Simulation summary

According to r²SCAN, orthorhombic cesium copper zirconium selenide (CsCuZrSe3) in Cmcm has a density of 5.36 g/cm³, an energy above competing phases of -76 meV/atom and a cohesive energy of 4.32 eV/atom.
According to r²SCAN, trigonal intermetallic Ru5CuAl6 in P-3m1 has a density of 7.68 g/cm³, an energy above competing phases of 13 meV/atom, a cohesive energy of 5.44 eV/atom and a states at Fermi level of 0.39 per eV per atom.
At the r²SCAN level, tetragonal intermetallic CaMn4Al8 in I4/mmm shows a density of 3.81 g/cm³, an energy above competing phases of 16 meV/atom, a cohesive energy of 3.66 eV/atom and a states at Fermi level of 0.44 per eV per atom.
At the r2SCAN+rVV10 level, orthorhombic rubidium niobium selenide (RbNbSe3) in Cmc2_1 shows a density of 4.87 g/cm³, an energy above competing phases of 5 meV/atom, a cohesive energy of 4.27 eV/atom and a states at Fermi level of 0.08 per eV per atom.
In experiments on Li2HgSnSe4 (Pmn21), the density is 5.219 g/cm³ (single crystal, calculated from X-ray cell). According to r2SCAN+rVV10, Li2HgSnSe4 in I-42m has a density of 5.24 g/cm³, an energy above competing phases of -12 meV/atom and a cohesive energy of 3.07 eV/atom.
At the r²SCAN level, sulvanite-type copper niobium selenide shows a density of 5.49 g/cm³, an energy above competing phases of -95 meV/atom and a cohesive energy of 4.14 eV/atom.
According to r2SCAN+rVV10, CaIrSn in Pnma has a density of 9.05 g/cm³, an energy above competing phases of -3 meV/atom, a cohesive energy of 5.06 eV/atom and a states at Fermi level of 0.51 per eV per atom.
At the rev-vdW-DF2 level, hexagonal intermetallic Ti2Sn in P6_3/mmc shows a density of 6.59 g/cm³, an energy above competing phases of 7 meV/atom and a states at Fermi level of 0.33 per eV per atom.